With r2SCAN, we obtain for tetragonal SnAl3Pt4Y2 (P-4m2, #115) a cell volume per atom of 18.9 Å3/atom.